DFT results

We ran hybrid DFT (HSE06) on the Si self-interstitial in 4H-SiC (P6$_3$mc) (4H polytype, charge +1, spin 1/2, about C1 symmetry, nucleus: C with 4 Si at 1.87 to 1.90 Å, 6.64 Å from the atom with the most spin) (remark: this charge is never the stable one; probably depends on the cell's size; sensitive to the k-mesh; rough, as it's sensitive to the k-mesh) and found that its smallest-magnitude principal value of the ¹³C hyperfine tensor is 28.9 MHz, its middle principal component of the carbon-13 HFC tensor (ordered by magnitude) is 29.7 MHz, its ¹³C hyperfine principal value A$_{zz}$ (largest in magnitude) is 30.4 MHz and its core spin-polarisation contribution to the ¹³C Fermi contact term is 1.02 MHz.